DFT results

DFT-r2SCAN gives Mo2Y5O12 in C2/m, no. 12 a bulk modulus of 171 GPa.
DFT-r2SCAN gives ZnNa2O2 in P2_1/c, no. 14 an ion-clamped dielectric constant (r²SCAN) of 3.27.
DFT-HSE06 predicts that calcium ferrite-type In2SrO4 has a calculated min. direct gap of 3.52 eV. When it is measured, the band gap is 3.6 eV (tunnel structure).
DFT-r2SCAN predicts that cubic Laves phase LuCo2 in Fd-3m has an E_f of -0.2 eV atom⁻¹.
DFT-r2SCAN predicts that the (013) surface of YMgCo2Ni2 in Imm2 has a specific surface energy of 1.8 J m⁻².
r²SCAN+rVV10 gives kesterite ZnCu2SiTe4 a density ρ of 5.80 g/cm³ and a cohesive energy of 3.31 eV atom⁻¹. When ZnCu2SiTe4 (tetragonal) is measured, the density is 5.795 g/cm³ (from X-ray cell).
DFT-r2SCAN predicts that Ni5Al6 in Immm has a magnetization M of 0.0 μB per atom.
DFT-r2SCAN predicts that Sn2CuBa in Cmcm, no. 63 has a density ρ of 6.60 g/cm³, an energy relative to competing phases of 22 meV/atom and an electronic DOS g(EF) of 0.45 per eV per atom.